Computed values

| formula | space group | case | theory | remark | result | expt. |
|---|---|---|---|---|---|---|
| La₃Pd₆Zn₂Al(101̄0) surface | P3̄m1, #164 | t_film = 14.7 Å | WC | - | calculated VBM–CBM gap 0.00 eV | - |
| Zr3Ti2Ag | P4/mmm | (110) surface, 4.3 Å film | r2SCAN+SOC | - | DOS near E_F (about ±0.2 eV) 1.071 states/eV per atom | - |
| Na2Ti6O13 | C2/m | - | B3LYP | - | calculated largest gap near E_F 4.857 eV; calculated energy gap between occupied and unoccupied states 4.857 eV | band gap 3.5 eV (powder) |
| LiCu₃MnSe₄ | P4̄3m, #215 | - | r²SCAN | doubtful: the k-mesh, or the interpolation on it, may be too coarse | DOS near E_F (about ±0.4 eV) 0.496 states/eV per atom | - |
| Ti₂MoAl | - | (110)-oriented slab, film thickness ~14 Å | HSEsol | - | calculated VBM–CBM gap 0.00 eV | - |
| Ba₂ScP₂ | C2/c, #15 | Se_P, 1 in every 12 substituted | r2SCAN+SOC | - | DOS near E_F (about ±0.4 eV) 0.620 states/eV per atom | - |
| Li2CdSb | Fm-3m | - | r²SCAN | doubtful | ⟨v_F⟩ 9.910 10⁵ m/s | - |
| Y10Ga3Sb3 | P-62m | - | HSE06 | - | DOS near E_F (about ±0.4 eV) 0.456 states/eV per atom | - |
| Pd₅CuSn₂ | Pbam, #55 | neutral Sn_Pd (site 2 of 3), 32-atom host supercell, chemical potentials taken from the elemental phases | TM | doubtful: it includes the strain energy of another functional's geometry | formation energy 0.93 eV | - |
| Mn₂Co₃Al | Cmmm, #65 | - | PBEsol | - | volume 11.1 Å3/atom | - |
| VPd(100) surface | Pnma, #62 | t_film = 9.2 Å | r²SCAN | - | total magnetic moment per atom 1.03 Bohr magnetons per atom | - |
| MnNiSn | P63/mmc | (11-20) surface, 4.3 Å film | HSE06 | - | total magnetic moment per atom 1.67 Bohr magnetons per atom | - |
| Sc₃Ni₇P₄ | C2/m, #12 | neutral V_Ni (site 1 of 4), 28-atom host supercell, chemical potentials taken from the elemental phases | PET-OMat-S (machine-learned potential) | - | formation energy 1.44 eV | - |
| VReCoPt | P2/m, #10 | - | r²SCAN | - | θ_D from elastic constants 450.8 K | - |
| Pt₂Al₃ | P3̄m1, #164 | Nb_Al (6-fold site), 1 in every 18 substituted | rev-vdW-DF2 | - | DOS near E_F (about ±0.4 eV) 0.270 states/eV per atom | - |
| Ba8AuN2 | C2/m | Sr substituting for Ba (6-fold site), 6.25% Sr | r2SCAN+SOC | - | DOS near E_F (about ±0.4 eV) 0.830 states/eV per atom | - |
| ScNi₂Zn₁₀ | P1̄, #2 | neutral V_Zn (site 5 of 6), 26-atom host supercell, chemical potentials taken from the elemental phases | optB88-vdW | doubtful: it includes the strain energy of another functional's geometry | formation energy 1.44 eV | - |
| beta-Mn-type Mo₃Al₂C | - | Zn_Al, 1 in every 16 substituted | r²SCAN | doubtful: the cells may differ in a second way, such as a distortion that only some of them made, so their differences needn't come from the stated change | substitutional energy 0.10 eV | - |
| SrNiCu₂(101̄0) surface | R3̄m, #166 | t_film = 4.7 Å | WC | - | surface energy 1.45 J/m2 | - |
| ordered HgSe₀.₅Te₀.₅ | P3m1, #156 | Br_Te (site 1 of 3), 1 in every 9 substituted | PBEsol | - | substitutional energy -0.36 eV | - |
| L12 Ni₃Ge | - | - | PBEsol+DMFT | - | max. long-lived d moment (PM state) 0.079 μ_B; max. instantaneous d moment 1.004 μ_B | - |
| AlN | R3m | As substituting for N (site 2 of 5), 1 in 35 | PBEsol | doubtful: two programs disagree under PBEsol | substitutional energy 5.27 eV | - |
| TiTa₂Ru₅Al₂ | P4/mmm, #123 | - | PBEsol | - | DOS near E_F (about ±0.4 eV) 0.438 states/eV per atom; G_Hill 120.3 GPa; Hill-averaged Young's modulus 309.1 GPa; elastic stiffness c11 422.8 GPa; elastic stiffness c12 135.7 GPa; elastic stiffness c13 151.1 GPa | - |
| Nb3AsP2 | Fdd2 | (010) surface, 10.7 Å film | MACE-MPA-0 (machine-learned potential) | - | surface energy 1.71 J/m2 | - |